Calculated properties

Q: What does HSE06 hybrid DFT give for Y2SiAlC in P4/mmm?
A: The lowest optical phonon frequency at Γ (imaginary shown as negative) is 93.62 cm⁻¹.

Q: What does GGA-PBEsol give for the barium lanthanum nickel oxide BaLaNiO4 in I4mm?
A: The lowest optical phonon frequency at Γ (imaginary shown as negative) is 100.5 cm⁻¹.

Q: What does r2SCAN meta-GGA give for half-Heusler PdGdSb?
A: The lowest optical phonon frequency at Γ (imaginary shown as negative) is 135.2 cm⁻¹.

Q: What does PET-OMat-S (machine-learned potential) give for PdNiSn4 intermetallic in P4/mmm (at 4 GPa)?
A: The lowest optical phonon frequency at Γ (imaginary shown as negative) is 63.87 cm⁻¹.

Q: What does GGA-PBEsol give for the strontium calcium bismuth sulfide Sr2Ca2Bi2S in I4/mmm (-4.5% uniaxial strain along [001], other dimensions held)?
A: The lowest optical phonon frequency at Γ (imaginary shown as negative) is 39.92 cm⁻¹.

Task: estimate the SG4 result for Ga5P4Sb in R3m (at 1.5 GPa).
Answer: lowest optical phonon frequency at Γ (imaginary shown as negative) 36.81 cm⁻¹

Q: What does r2SCAN meta-GGA give for ZnAu2GeS3Te in Cm?
A: The lowest optical phonon frequency at Γ (imaginary shown as negative) is -31.51 cm⁻¹.

Task: estimate the AM05 result for the magnesium selenide MgSe2 in R-3m (+3.6% biaxial strain in the (0001) plane, other dimensions held).
Answer: lowest optical phonon frequency at Γ (imaginary shown as negative) 78.72 cm⁻¹

Task: estimate the GGA-PBEsol result for anatase hafnia (-1% uniaxial strain along [001]).
Answer: lowest optical phonon frequency at Γ (imaginary shown as negative) 116.9 cm⁻¹, κl,avg (300 K) 17.74 W/(m K), phonon thermal conductivity perpendicular to the c-axis at 300 K 21.96 W/(m K), lattice contribution to the c-axis thermal conductivity at 300 K 9.291 W/(m K) and average κL at 300 K (isotopically pure) 17.81 W/(m K)
Experiment gives unstrained HfO2 (monoclinic, P21/c) a thermal conductivity of 1.14 W/(m K). Experiment gives unstrained HfO2 (phase not stated) a thermal conductivity of 1.73 W/(m K) (ceramic, density 9.0 g/cm3) and a thermal conductivity of 1.1 W/(m K) (298 K).

Q: What does PET-MAD-S 1.6 (machine-learned potential) give for the lithium niobium telluride Li3NbTe4 in P-43m?
A: The lowest optical phonon frequency at Γ (imaginary shown as negative) is 34.32 cm⁻¹.

Q: What does MACE-MPA-0 (machine-learned potential) give for RuNi4 in R-3m?
A: The lowest optical phonon frequency at Γ (imaginary shown as negative) is 82.21 cm⁻¹.

Q: What does r2SCAN meta-GGA give for AlVO4 in Cmcm (on the lattice of ScVO4)?
A: The lowest optical phonon frequency at Γ (imaginary shown as negative) is -174.4 cm⁻¹, the ⟨ε∞⟩ is 3.681 and the directionally averaged long-wavelength refractive index is 1.919.

Task: estimate the MACE-MPA-0 (machine-learned potential) result for GeSi5C2 in Amm2 (at 1.5 GPa) (remark: doubtful: it relaxed to a cell whose proportions differ from the given one's by over 8%).
Answer: lowest optical phonon frequency at Γ (imaginary shown as negative) 109.7 cm⁻¹

Task: estimate the HSE06 hybrid DFT result for the yttrium cobalt boride YCo3B2 in P6/mmm (at 15 GPa).
Answer: lowest optical phonon frequency at Γ (imaginary shown as negative) 183.5 cm⁻¹

Task: estimate the HSE06 hybrid DFT result for CaPtGe in Imm2.
Answer: lowest optical phonon frequency at Γ (imaginary shown as negative) 74.30 cm⁻¹

Task: estimate the PET-OMat-S (machine-learned potential) result for Hf3RuCd2 intermetallic in P4/mmm.
Answer: lowest optical phonon frequency at Γ (imaginary shown as negative) 52.18 cm⁻¹